First-principles data

crystal  system  functional  remark  result
oxygen-vacancy–nitrogen complex near the interface of an amorphous Al2O3 film on amorphous InGaZnO4  6.4 Å into the amorphous InGaZnO4 from interface 1  r2SCAN  one site in one model; a metastable level in HSE06; the glass itself may hold the carrier; the passivant doesn't stay bonded at the defect; includes a wider rearrangement of the stack; an unsure charge correction; its depth differs with its charge; the same calculation in HSE06 missed its lab check  transition level above valence band of amorphous InGaZnO4 (+5/+4) 1.13 eV
N_O near the a-SiO2/a-InGaZnO4 interface  6.5 Å into the amorphous InGaZnO4 from interface 1  r2SCAN  one site in one model; one charge is only metastable; the glass itself may hold the carrier; includes a wider rearrangement of the stack; an unsure charge correction; the same calculation in HSE06 missed its lab check  transition level above valence band of amorphous InGaZnO4 (+4/+3) 1.85 eV